Computed values

rhombohedral Sb [R-3m], Pd substituting for Sb, 1 in 32 by HSE06 => substitution energy E_sub 0.09 eV
cadmium diphosphide (CdP2) [No. 33], Te-for-P substitution (site 2 of 2), substituted fraction x = 1/16 by HSE06 (remark: doubtful: it includes the strain energy of another functional's geometry) => substitution energy E_sub 1.53 eV
cesium potassium cobalt oxide CsK2CoO2 [No. 139], Ba-for-Cs substitution, substituted fraction x = 1/5 by r2SCAN+rVV10 => substitution energy E_sub 0.61 eV
CaZnTeO5 [No. 15], Cd-for-Zn substitution, substituted fraction x = 1/4 by PET-OMat-S (machine-learned potential) => substitution energy E_sub 1.32 eV
Ta4MoS3Se7 [No. 8], N-for-S substitution (site 1 of 3), substituted fraction x = 1/9 by MS1 (remark: doubtful: it includes the strain energy of another functional's geometry) => substitution energy E_sub 1.40 eV
V3C2Si [No. 194], Al-for-Si substitution, substituted fraction x = 1/8 by LDA (remark: doubtful: it includes the strain energy of another functional's geometry) => substitution energy E_sub -0.09 eV
zinc nitride (Zn3N2) [No. 206], Li-for-Zn substitution, substituted fraction x = 1/24 by r2SCAN => substitution energy E_sub -0.40 eV
intermetallic RuPd7 [No. 225], Ni-for-Ru substitution, substituted fraction x = 1/4 by PBEsol (remark: doubtful) => substitution energy E_sub -0.63 eV
MgPt2In [P4/mmm], Pb substituting for In, 1 in 8 by SG4 => substitution energy E_sub 1.34 eV
Rb3LuF6 [C2/m], O substituting for F (3-fold site), 1 in 18 by PBEsol => substitution energy E_sub 4.22 eV
delafossite AgAlO2 [R-3m], Se substituting for O, 1 in 26 by MACE-MPA-0 (machine-learned potential) => substitution energy E_sub 5.01 eV
CdHg2S3 [C2], Ga substituting for Hg, 1 in 8 by r2SCAN+D3(BJ) => substitution energy E_sub 0.15 eV